First-principles data

crystal; system; method; remark; result
α-cristobalite SiO2(101) with 4.9 single silanols per nm²; "reaction Si-O-H* + HfCl4 → Si-O-HfCl3* + HCl (next cycle's ligand exchange; following O-H* + SiCl4 → O-SiCl3* + HCl and then O-SiCl3* + H2O → O-SiCl2(OH)* + HCl and then O-SiCl2(OH)* + H2O → O-SiCl(OH)2* + HCl and then O-SiCl(OH)2* + H2O → O-Si(OH)3* + HCl; the grafted Si is bonded to one O of the surface), 1.63 nm² cell"; ωB97M-V//r²SCAN+rVV10; r2SCAN+rVV10 missed its lab check on barriers; "activation barrier (from the adsorbed state) 1.00 eV; transition-state energy (relative to the separated reactants) -0.60 eV; reverse barrier (from the adsorbed products) 0.37 eV; overall barrier (largest rise from any state to a later one, desorption included) 1.00 eV"
Si(100)-(2×1), with one H on each dimer atom; "etch step (*Si)2(*SiH)SnF + HF(g) + H2O(g) → (*Si)(*SiH)SnF2 + *SiH + H2O(g) (HF breaking the Sn-Si back bond, with H2O as the proton's relay; Sn in place of the reacting Si atom), 1.18 nm² cell"; r²SCAN+rVV10; this method missed its lab check on barriers; "activation barrier (from the adsorbed state) 1.52 eV; transition-state energy (relative to the separated reactants) 0.38 eV; reverse barrier (from the adsorbed products) 1.05 eV"